Relaxed structures from a DFT study of CHC(C)CHCHC adsorbed on Al-terminated Ni2Al3(10-11)

They can include metastable forms and reference structures, such as a clean host or a free molecule. Learned potentials proposed many of the starting structures, and made any amorphous part.

A slab (Al60C6H3Ni30), relaxed in rev-vdW-DF2 with the first 50 atoms held:
99
Lattice="11.7163 0 0 -5.5533 10.3166 0 0 0 25" pbc="T T F"
Al 5.361 1.13 6
Al 1.908 3.193 6
Al -1.546 5.256 6
Al 6.716 7.32 6
Al 3.262 9.383 6
Al 2.685 0.572 6.107
Al 8.154 1.882 6.054
Al -0.769 2.635 6.107
Al 4.7 3.946 6.054
Al 7.493 4.698 6.107
Al 1.246 6.009 6.054
Al 4.039 6.762 6.107
Al -2.208 8.072 6.054
Al 0.585 8.825 6.107
Al 6.055 10.136 6.054
Ni 9.837 0.777 7.418
Ni 6.383 2.841 7.418
Ni 2.929 4.904 7.418
Ni -0.524 6.967 7.418
Ni -3.978 9.031 7.418
Ni 7.162 0.221 7.528
Ni 3.708 2.284 7.528
Ni 0.254 4.348 7.528
Ni -3.2 6.411 7.528
Ni 5.063 8.474 7.528
Al 2.598 0.427 8.839
Al -0.856 2.49 8.839
Al 7.407 4.553 8.839
Al 3.953 6.617 8.839
Al 0.499 8.68 8.839
Al 5.391 1.179 8.892
Al 8.184 1.932 8.946
Al 1.937 3.243 8.892
Al 4.73 3.995 8.946
Al -1.517 5.306 8.892
Al 1.276 6.059 8.946
Al 6.746 7.369 8.892
Al -2.178 8.122 8.946
Al 3.292 9.433 8.892
Al 6.085 10.185 8.946
Ni 7.074 0.074 10.257
Ni 3.62 2.138 10.257
Ni 0.166 4.201 10.257
Ni -3.287 6.264 10.257
Ni 4.975 8.328 10.257
Ni 0.945 1.582 10.366
Ni 9.207 3.645 10.366
Ni 5.753 5.708 10.366
Ni 2.299 7.771 10.366
Ni -1.155 9.835 10.366
Al 1.178 5.899 11.625
Al 2.616 0.433 11.719
Al 8.081 1.799 11.687
Al -0.826 2.527 11.691
Al 4.674 3.853 11.654
Al 7.411 4.584 11.714
Al 3.974 6.625 11.696
Al -2.275 8.001 11.659
Al 0.514 8.729 11.739
Al 3.339 9.497 11.693
Al 6.005 10.056 11.661
Al 5.403 1.222 11.804
Al 1.969 3.27 11.772
Al -1.505 5.353 11.762
Al 6.753 7.406 11.83
Ni 9.876 0.93 13.142
Ni 2.17 7.542 13.053
Ni 0.877 1.398 13.217
Ni 9.104 3.504 13.165
Ni 5.612 5.556 13.223
Ni -1.206 9.627 13.24
Ni 6.498 2.926 13.293
Ni 3.008 4.934 13.284
Ni -0.519 7.036 13.285
Ni -3.979 9.156 13.303
Al 3.206 9.417 14.267
Al 4.588 3.562 14.426
Al 1.118 5.761 14.414
Al 3.954 6.836 14.427
Al -2.457 7.807 14.443
Al 2.84 0.646 14.476
Al 5.668 0.965 14.503
Al -0.741 2.653 14.461
Al 1.908 3.163 14.494
Al 7.501 4.845 14.469
Al -1.555 5.224 14.476
Al 5.809 10.011 14.494
Al 6.519 7.435 14.581
Al 0.654 8.666 14.576
Al 8.201 1.883 14.76
C 4.757 8.467 15.408
C 1.654 10.161 15.398
C 8.152 0.128 16.53
C 8.602 1.429 16.624
C 4.233 8.523 16.814
C 3.25 9.335 17.297
H 9.337 1.704 17.389
H 4.661 7.811 17.534
H 2.981 9.24 18.355

A slab (Al60C6H3Ni30), relaxed in rev-vdW-DF2 with the first 50 atoms held:
99
Lattice="11.7163 0 0 -5.5533 10.3166 0 0 0 25" pbc="T T F"
Al 5.361 1.13 6
Al 1.908 3.193 6
Al -1.546 5.256 6
Al 6.716 7.32 6
Al 3.262 9.383 6
Al 2.685 0.572 6.107
Al 8.154 1.882 6.054
Al -0.769 2.635 6.107
Al 4.7 3.946 6.054
Al 7.493 4.698 6.107
Al 1.246 6.009 6.054
Al 4.039 6.762 6.107
Al -2.208 8.072 6.054
Al 0.585 8.825 6.107
Al 6.055 10.136 6.054
Ni 9.837 0.777 7.418
Ni 6.383 2.841 7.418
Ni 2.929 4.904 7.418
Ni -0.524 6.967 7.418
Ni -3.978 9.031 7.418
Ni 7.162 0.221 7.528
Ni 3.708 2.284 7.528
Ni 0.254 4.348 7.528
Ni -3.2 6.411 7.528
Ni 5.063 8.474 7.528
Al 2.598 0.427 8.839
Al -0.856 2.49 8.839
Al 7.407 4.553 8.839
Al 3.953 6.617 8.839
Al 0.499 8.68 8.839
Al 5.391 1.179 8.892
Al 8.184 1.932 8.946
Al 1.937 3.243 8.892
Al 4.73 3.995 8.946
Al -1.517 5.306 8.892
Al 1.276 6.059 8.946
Al 6.746 7.369 8.892
Al -2.178 8.122 8.946
Al 3.292 9.433 8.892
Al 6.085 10.185 8.946
Ni 7.074 0.074 10.257
Ni 3.62 2.138 10.257
Ni 0.166 4.201 10.257
Ni -3.287 6.264 10.257
Ni 4.975 8.328 10.257
Ni 0.945 1.582 10.366
Ni 9.207 3.645 10.366
Ni 5.753 5.708 10.366
Ni 2.299 7.771 10.366
Ni -1.155 9.835 10.366
Al 8.1 1.798 11.645
Al 4.634 3.871 11.633
Al 6.022 10.039 11.63
Al 2.629 0.443 11.711
Al -0.831 2.533 11.727
Al 7.422 4.577 11.715
Al 1.158 5.934 11.672
Al 3.955 6.633 11.695
Al -2.233 7.966 11.681
Al 0.518 8.721 11.747
Al 3.335 9.474 11.731
Al 5.405 1.238 11.754
Al 1.956 3.29 11.788
Al -1.506 5.346 11.806
Al 6.768 7.403 11.774
Ni 0.854 1.382 13.137
Ni 5.641 5.521 13.141
Ni 9.903 0.843 13.247
Ni 9.078 3.418 13.231
Ni -0.452 7.086 13.204
Ni 2.209 7.612 13.156
Ni -1.248 9.694 13.202
Ni 6.406 2.938 13.253
Ni 2.948 5.02 13.268
Ni -3.899 9.084 13.263
Al 5.316 1.149 14.442
Al 7.946 1.548 14.417
Al 4.511 3.734 14.425
Al 4.097 6.82 14.437
Al 3.298 9.348 14.406
Al 5.933 9.838 14.41
Al 2.688 0.639 14.485
Al -0.717 2.52 14.51
Al 1.859 3.212 14.507
Al 7.489 4.719 14.501
Al 6.775 7.237 14.484
Al -1.5 5.001 14.563
Al 1.067 5.871 14.554
Al -2.304 7.963 14.571
Al 0.637 8.873 14.641
C -0.998 6.706 15.264
C 0.231 4.067 15.426
C -0.026 6.83 16.383
C 0.794 7.946 16.393
C 0.182 4.413 16.871
H 1.505 8.084 17.219
C 0.083 5.691 17.329
H 0.277 3.607 17.61
H 0.165 5.906 18.398

A slab (Al60C6H3Ni30), relaxed in rev-vdW-DF2 with the first 50 atoms held:
99
Lattice="11.7163 0 0 -5.5533 10.3166 0 0 0 25" pbc="T T F"
Al 5.361 1.13 6
Al 1.908 3.193 6
Al -1.546 5.256 6
Al 6.716 7.32 6
Al 3.262 9.383 6
Al 2.685 0.572 6.107
Al 8.154 1.882 6.054
Al -0.769 2.635 6.107
Al 4.7 3.946 6.054
Al 7.493 4.698 6.107
Al 1.246 6.009 6.054
Al 4.039 6.762 6.107
Al -2.208 8.072 6.054
Al 0.585 8.825 6.107
Al 6.055 10.136 6.054
Ni 9.837 0.777 7.418
Ni 6.383 2.841 7.418
Ni 2.929 4.904 7.418
Ni -0.524 6.967 7.418
Ni -3.978 9.031 7.418
Ni 7.162 0.221 7.528
Ni 3.708 2.284 7.528
Ni 0.254 4.348 7.528
Ni -3.2 6.411 7.528
Ni 5.063 8.474 7.528
Al 2.598 0.427 8.839
Al -0.856 2.49 8.839
Al 7.407 4.553 8.839
Al 3.953 6.617 8.839
Al 0.499 8.68 8.839
Al 5.391 1.179 8.892
Al 8.184 1.932 8.946
Al 1.937 3.243 8.892
Al 4.73 3.995 8.946
Al -1.517 5.306 8.892
Al 1.276 6.059 8.946
Al 6.746 7.369 8.892
Al -2.178 8.122 8.946
Al 3.292 9.433 8.892
Al 6.085 10.185 8.946
Ni 7.074 0.074 10.257
Ni 3.62 2.138 10.257
Ni 0.166 4.201 10.257
Ni -3.287 6.264 10.257
Ni 4.975 8.328 10.257
Ni 0.945 1.582 10.366
Ni 9.207 3.645 10.366
Ni 5.753 5.708 10.366
Ni 2.299 7.771 10.366
Ni -1.155 9.835 10.366
Al 1.199 5.908 11.623
Al 5.991 10.059 11.637
Al 2.627 0.462 11.733
Al 8.079 1.805 11.692
Al -0.862 2.507 11.716
Al 4.654 3.829 11.691
Al 7.454 4.592 11.748
Al 3.948 6.631 11.669
Al 6.772 7.441 11.727
Al -2.25 7.984 11.657
Al 0.509 8.692 11.704
Al 5.434 1.212 11.823
Al 1.955 3.274 11.781
Al -1.481 5.334 11.764
Al 3.313 9.471 11.757
Ni 5.661 5.594 13.044
Ni 2.174 7.552 13.135
Ni 0.83 1.385 13.161
Ni 9.111 3.462 13.24
Ni 2.981 4.982 13.226
Ni -1.241 9.653 13.231
Ni 9.844 0.85 13.28
Ni 6.451 2.964 13.258
Ni -0.467 7.02 13.256
Ni -3.936 9.114 13.275
Al 1.109 5.695 14.412
Al 4.08 6.804 14.403
Al 6.698 7.3 14.409
Al 3.228 9.316 14.443
Al 5.87 9.883 14.429
Al 2.663 0.558 14.508
Al -0.706 2.667 14.484
Al 1.95 3.122 14.496
Al -1.57 5.238 14.464
Al -2.342 7.82 14.451
Al 0.628 8.84 14.463
Al 5.282 1.217 14.552
Al 8.043 1.684 14.572
Al 4.522 3.867 14.586
Al 7.468 4.76 14.606
C 3.536 2.132 15.436
C 6.175 3.625 15.539
C 6.816 1.325 16.116
C 6.13 2.518 16.437
H 6.807 0.498 16.838
C 3.78 2.265 16.902
C 5.015 2.49 17.424
H 2.935 2.162 17.595
H 5.195 2.545 18.499

A slab (Al60C6H3Ni30), relaxed in rev-vdW-DF2 with the first 50 atoms held:
99
Lattice="11.7163 0 0 -5.5533 10.3166 0 0 0 25" pbc="T T F"
Al 5.361 1.13 6
Al 1.908 3.193 6
Al -1.546 5.256 6
Al 6.716 7.32 6
Al 3.262 9.383 6
Al 2.685 0.572 6.107
Al 8.154 1.882 6.054
Al -0.769 2.635 6.107
Al 4.7 3.946 6.054
Al 7.493 4.698 6.107
Al 1.246 6.009 6.054
Al 4.039 6.762 6.107
Al -2.208 8.072 6.054
Al 0.585 8.825 6.107
Al 6.055 10.136 6.054
Ni 9.837 0.777 7.418
Ni 6.383 2.841 7.418
Ni 2.929 4.904 7.418
Ni -0.524 6.967 7.418
Ni -3.978 9.031 7.418
Ni 7.162 0.221 7.528
Ni 3.708 2.284 7.528
Ni 0.254 4.348 7.528
Ni -3.2 6.411 7.528
Ni 5.063 8.474 7.528
Al 2.598 0.427 8.839
Al -0.856 2.49 8.839
Al 7.407 4.553 8.839
Al 3.953 6.617 8.839
Al 0.499 8.68 8.839
Al 5.391 1.179 8.892
Al 8.184 1.932 8.946
Al 1.937 3.243 8.892
Al 4.73 3.995 8.946
Al -1.517 5.306 8.892
Al 1.276 6.059 8.946
Al 6.746 7.369 8.892
Al -2.178 8.122 8.946
Al 3.292 9.433 8.892
Al 6.085 10.185 8.946
Ni 7.074 0.074 10.257
Ni 3.62 2.138 10.257
Ni 0.166 4.201 10.257
Ni -3.287 6.264 10.257
Ni 4.975 8.328 10.257
Ni 0.945 1.582 10.366
Ni 9.207 3.645 10.366
Ni 5.753 5.708 10.366
Ni 2.299 7.771 10.366
Ni -1.155 9.835 10.366
Al 8.11 1.792 11.648
Al 5.997 10.055 11.625
Al 2.615 0.469 11.721
Al 5.457 1.235 11.655
Al -0.846 2.516 11.687
Al 4.639 3.857 11.686
Al 1.219 5.937 11.662
Al 3.963 6.64 11.73
Al -2.267 7.971 11.661
Al 0.524 8.723 11.739
Al 1.96 3.285 11.809
Al 7.431 4.613 11.762
Al -1.467 5.351 11.758
Al 6.746 7.404 11.771
Al 3.316 9.476 11.766
Ni 0.809 1.401 13.14
Ni 6.427 2.883 13.103
Ni 9.889 0.888 13.233
Ni 9.123 3.497 13.151
Ni 5.645 5.508 13.239
Ni 2.166 7.648 13.238
Ni -1.293 9.649 13.157
Ni 3.014 5.003 13.305
Ni -0.461 7.058 13.308
Ni -3.967 9.084 13.268
Al 4.998 1.283 14.197
Al 5.829 9.829 14.408
Al 2.542 0.539 14.503
Al 8.108 1.762 14.515
Al -0.71 2.712 14.455
Al 1.943 3.165 14.54
Al -1.669 5.286 14.452
Al 1.105 5.728 14.454
Al 4.076 6.901 14.483
Al 6.801 7.188 14.478
Al -2.314 7.91 14.506
Al 3.149 9.498 14.455
Al 0.538 8.97 14.552
Al 4.675 3.789 14.686
Al 7.415 4.487 14.699
C 6.398 2.658 15.241
C 3.473 2.149 15.379
C 7.155 0.132 15.648
C 6.171 1.314 15.902
H 2.058 10.111 16.604
C 3.891 1.707 16.731
C 5.154 1.217 16.953
H 3.168 1.722 17.556
H 5.4 0.722 17.9
